Al4Sb3P (P-43m), +2% uniaxial strain along [111] by PBEsol -> lowest zone-centre optic mode frequency (negative when imaginary) 66.58 cm⁻¹
GeSi3O8 (P3) by PET-OMAD-S+D3(BJ) (machine-learned potential) -> cell volume per atom 15.8 Å³ per atom
tetragonal Ba4Zr2SnPbO12 (I4/mmm), under +3.38% shear between [110] and [001] by PBEsol -> energy difference ΔE with respect to the unstrained lattice 4.168 meV atom⁻¹, shear stress 2.690 GPa
tetragonal V5CN4 (I4/m) by revTPSS -> electronic DOS g(EF) 0.750 states/eV per atom
MnFe2Co (Pmmm), -2.25% uniaxial strain along [100], other dimensions held by MACE-MPA-0 (machine-learned potential) -> energy difference ΔE with respect to the unstrained lattice 4.191 meV atom⁻¹, uniaxial stress σ (positive in tension) -5.193 GPa
hexagonal SrCuSb (strontium copper antimonide) (P63/mmc) by PBE -> cell volume per atom 26.6 Å³ per atom
B2 MgSc (Pm-3m) by r2SCAN -> density of states N(E) averaged over approximately EF ± 0.2 eV 1.060 states/eV per atom, Fermi velocity averaged over the Fermi surface 3.631 10⁵ m/s
Ca2TiSnO6 (Pmm2) by PBEsol -> E_f -2.68 eV per atom